Calculated properties

Ga$_2$Ti$_5$N$_3$ [R$\bar{3}$m], neutral vacancy on the titanium sublattice (site 3 of 3), periodic cell with 40 atoms by BEEF-vdW => DOS near E$_F$ (about ±0.4 eV) 0.440 states/eV per atom
In$_6$N$_5$As [P3m1], neutral vacancy on the indium sublattice (site 2 of 6), 36-atom simulation cell, with respect to the elemental phases by r²SCAN (remark: doubtful: two programs disagree under PBEsol) => E$_f$ 0.00 eV
Ir$_9$Ta$_2$Zr [P4/mmm], neutral vacancy on the iridium sublattice (site 4 of 4), 24-atom simulation cell, with respect to the elemental phases by PBEsol => E$_f$ 3.18 eV
Pb$_2$MgS$_2$Se [P$\bar{3}$m1], neutral lead antisite on the sulfur site, 24-atom simulation cell, with respect to the elemental phases by r2SCAN+rVV10 => E$_f$ 4.15 eV
FeScSi [I4/mmm], (100) face, t$_{film}$ = 3.8 Å by PBEsol+SOC => vacuum work function 3.59 eV
ZrScS [P4/nmm], (100) face, t$_{film}$ = 5.4 Å by PBEsol => surface energy 1.43 J m-2
Sr4CrFeO6 [C2/m] by r²SCAN (remark: not the ground state; doubtful: the run may have ended in a false, metastable or unconverged electronic or spin state) => ΔE$_f$ -2.58 eV atom⁻¹
In$_3$B$_2$P$_2$As$_3$ [Cm], silicon-on-phosphorus substitution (3-fold site), substitution level 1/6 by LDA => DOS near E$_F$ (about ±0.4 eV) 0.123 states/eV per atom
CsRb2Au3As2 [R-3m] by PBEsol => volume 29.7 Å³ per atom
A15 IrNb$_3$, lutetium-on-niobium substitution, x_Lu = 4.17% by HSE06 => DOS near E$_F$ (about ±0.4 eV) 0.446 states/eV per atom
LaPdGeP [P4/nmm], (100) surface, 12.5 Å film by v2-sregTM => DOS near E$_F$ (about ±0.2 eV) 0.516 states/eV per atom
Cu$_2$Ag$_3$Co [P3m1], (11$\bar{2}$0) face, t$_{film}$ = 6.8 Å by BEEF-vdW (remark: doubtful) => near-E$_F$ spin polarization -42.20 %
NbTi5C6 [P2/m], neutral C vacancy (site 2 of 4), 24-atom cell by PBEsol => DOS near E$_F$ (about ±0.4 eV) 0.267 states/eV per atom
Mg$_2$NaKP$_2$ [P4mm], neutral vacancy on the magnesium sublattice, periodic cell with 24 atoms by PBEsol (remark: doubtful) => total spin magnetic moment of the cell 0.222 μ_B, largest local magnetic moment (spin contribution) 0.045 μ_B
Pb3Sn2S3TeSe [Cm] by HSE06 (remark: doubtful: it includes the strain energy of another functional's geometry) => enthalpy of mixing ΔH$_{mix}$ from the R3m end members Pb$_3$Sn$_2$S$_3$Se$_2$ and Pb$_3$Sn$_2$S$_3$Te$_2$ 5.254 meV per atom
SnSTe [R3m], neutral Sn-on-Te antisite (3-fold site), 24-atom cell, from the pure elements by HSE06 (remark: doubtful: it includes the strain energy of another functional's geometry) => E$_f$ 0.45 eV
Ga$_4$Ti$_2$Sc [I4/mmm], (101) face, t$_{film}$ = 16.6 Å by BEEF-vdW => DOS near E$_F$ (about ±0.2 eV) 0.925 states/eV per atom
Mo$_2$NbSe$_4$Te$_2$, neutral tellurium antisite on the selenium site (next to 2 Mo and 1 Nb) in a sheet, 27-atom simulation cell, with respect to the elemental phases by r²SCAN => E$_f$ 0.63 eV
HgAg$_2$O$_4$ [I4$_1$/a] by HSE06 => lattice parameter a 5.971 Å, c-axis lattice parameter 10.05 Å
ordered TaTe$_{1.75}$S$_{0.25}$ [Pm] by PET-OMAD-S (machine-learned potential) (remark: doubtful: it includes the strain energy of another functional's geometry) => enthalpy of mixing ΔH$_{mix}$ from the R3m end members TaS$_2$ and TaTe$_2$ 6.134 meV per atom
Bi$_2$Ag$_2$Ba [P$\bar{1}$], zinc-on-silver substitution (6-fold site), substitution level 1/12 by PBEsol => ΔE$_{sub}$ -0.06 eV
tribarium silicate (Ba$_3$SiO$_5$) [I4/mcm], molybdenum-on-silicon substitution, substitution level 1/4 by PBE0 (remark: doubtful: differences from other cells or methods may come from unequal k-meshes, smearings or other settings) => largest local magnetic moment (spin contribution) 1.002 μ_B
Ti$_3$Pb$_2$O$_8$ [C2/m], (110) face, t$_{film}$ = 16.0 Å by HSE06 => calculated lowest direct bandgap 3.699 eV
ZnCu$_2$GeS$_2$Te$_2$ [C2], bromine-on-sulfur substitution, substitution level 1/8 by HSE06 => calculated largest energy gap near the Fermi level 0.419 eV, calculated E$_{LUMO}$ − E$_{HOMO}$ 0.419 eV, total spin magnetic moment of the cell 1 μ_B, largest local magnetic moment (spin contribution) 0.171 μ_B
Ti3NbGe8 [C222], W substituting for Ti (site 2 of 2), 1 in 6 by r²SCAN => lattice parameter a 8.642 Å, lattice constant b 8.768 Å, c-axis lattice parameter 5.012 Å, avg. dopant–NN distance (10 neighbors) 2.780 Å, relative change in mean atomic volume -0.425 %
Pd$_2$P [Fm$\bar{3}$m] by PBEsol => C$_{44}$ 47.08 GPa, Poisson's ratio (Voigt–Reuss–Hill average) 0.396, polycrystalline P-wave velocity 5.135 km s⁻¹, shear sound speed (polycrystalline) 2.131 km s⁻¹, Debye temperature derived from elastic moduli 291.1 K
AuTi$_4$C$_2$As [P$\bar{6}$m2], (11$\bar{2}$0) face, t$_{film}$ = 6.2 Å by PBEsol => surface energy 2.24 J m-2
SrSiAs$_2$ [I$\bar{4}$2d] by r2SCAN-L => volume 25.4 Å³ per atom
Sr2LaRh [R3m], (11-20) surface, 4.1 Å film by r²SCAN (remark: doubtful: the cells may differ in a second way, such as a distortion that only some of them made, so their differences needn't come from the stated change) => average nearest-neighbour interatomic distance 2.837 Å, distance between the top and bottom atomic planes of the slab 3.781 Å, shortest interatomic distance d$_{min}$ 2.626 Å
CuY$_5$Te$_4$ [I4/m], silver-on-copper substitution, substitution level 1/4 by BEEF-vdW (remark: doubtful: it includes the strain energy of another functional's geometry) => ΔE$_{sub}$ 0.06 eV
Sc$_6$S$_5$ [C2/m] by r²SCAN => volume 18.7 Å³ per atom
CaIn3 [P63/mmc], Sc substituting for Ca, 1 in 6 by HSE06 => DOS near E$_F$ (about ±0.4 eV) 0.429 states/eV per atom